Simulation summary

monoclinic HfO2 (P21/c), Br on O's site, on the O site with 3 Hf neighbours at a mean 2.08 Å, net spin 1 μB at charge +4 and 0 μB at charge +3 by HISS (remark: it has rearranged away from the named sites; one charge is never the lowest (negative U); such values missed their lab check) -> relaxation energy in charge state +4, from the equilibrium geometry of charge state +3 1.18 eV, Huang-Rhys parameter for charge state +4, from the relaxed geometry of charge state +3 42, effective phonon energy ħΩ in charge state +4, along the +4/+3 configuration coordinate 24 meV, relaxation energy in charge state +3, from the equilibrium geometry of charge state +4 1.37 eV, Huang-Rhys parameter for charge state +3, from the relaxed geometry of charge state +4 46, effective phonon energy ħΩ in charge state +3, along the +4/+3 configuration coordinate 25 meV